Crystal  Space group  System  Method  Remark  Mean electron effective mass [m_e]
HfPtS<sub>4</sub>  No. 1  at 1.5 GPa  TASK  -  0.79
C6H11NS5  P1  -  LDA  doubtful  3.63
LuCuMgAs<sub>2</sub>  No. 156  -  r2SCAN  -  0.50
LaRbS2  R-3m  -  r2SCAN  -  0.67
Be2BO3H  R-3c  +1.5% biaxial strain in the (0001) plane  mTASK  -  4.46
C<sub>8</sub>H<sub>6</sub>N<sub>2</sub>O<sub>2</sub>Se<sub>4</sub>  No. 2  +1.6% biaxial strain in the (100) plane  mTASK  doubtful  1.23
NaScAg<sub>2</sub>Cl<sub>6</sub>  No. 146  at 1.5 GPa  r2SCAN  doubtful  2.95
Ac<sub>2</sub>HfN<sub>2</sub>S<sub>2</sub>  No. 139  -1.5% uniaxial strain along [001]  r2SCAN  -  0.41
Sr<sub>3</sub>V<sub>2</sub>O<sub>8</sub>  No. 166  +1.5% uniaxial strain along [1-100]  r2SCAN  doubtful  2.20
Mg<sub>4</sub>CdHgBe<sub>2</sub>Se<sub>8</sub>  No. 6  -  r2SCAN  -  0.19
Sr<sub>2</sub>CdZnO<sub>2</sub>S<sub>2</sub>  No. 156  -  r²SCAN+rVV10  -  0.27
Al<sub>6</sub>Te<sub>2</sub>Se<sub>3</sub>S  No. 156  -1% biaxial strain in the (0001) plane  r²SCAN+D3(BJ)  -  0.45
NaGaO<sub>2</sub>  No. 166  -  optB88-vdW  -  0.23
Ca<sub>4</sub>PS<sub>2</sub>Cl  No. 139  -  OFR2  doubtful  0.42
C2N4O4Se3  C2/c  -  r²SCAN+D4  -  2.12
Pb5CdSn2S8  Cm  -  r2SCAN  -  0.21
La2WO6  Pmn21  -2.25% biaxial strain in the (001) plane  r²SCAN+rVV10  -  1.45
ZnY<sub>2</sub>GeN<sub>4</sub>  No. 121  -  N12  -  0.25
C4H4Cl2HgN2O  P21/c  at 6 GPa  SCAN+rVV10  -  1.38
ScO<sub>2</sub>  No. 12  +1.2% biaxial strain in the (001) plane  HSE12  doubtful: the k-points may have missed a band edge, or a crossing of bands  1.36
Rb<sub>2</sub>GeClBr<sub>5</sub>  No. 107  +1.6% biaxial strain in the (001) plane  r2SCAN  -  0.41
KMgBiBr<sub>6</sub>  No. 149  at 3 GPa  PBEsol  -  0.65
Al<sub>2</sub>STe<sub>2</sub>  No. 44  -  BLYP  -  0.25
C<sub>6</sub>H<sub>9</sub>N<sub>3</sub>S<sub>2</sub>  No. 4  -  PBEsol+D3(BJ)  -  1.95
C<sub>7</sub>H<sub>8</sub>Te  No. 4  -  r²SCAN+rVV10  -  1.56
Cu<sub>3</sub>NbSe<sub>4</sub>  No. 121  -  LDA  doubtful: the gap is so narrow that the bands may be inverted  0.43
LuBiC<sub>3</sub>N<sub>6</sub>  No. 146  -2% biaxial strain in the (0001) plane  r2SCAN  -  1.06
BaSrSnS<sub>4</sub>  No. 11  -  MS1  -  0.60
CsRbPtCl4Br2  I-4m2  -  HSEsol  -  0.62
ScSF  No. 59  -  TPSS  -  1.91
C4H9Cl2F3O3PSSb  P21/c  -  r²SCAN+D3(BJ)-ATM  doubtful: the cell isn't fully relaxed  2.87
Sc3AlO6  R3  -  SCAN  doubtful  2.38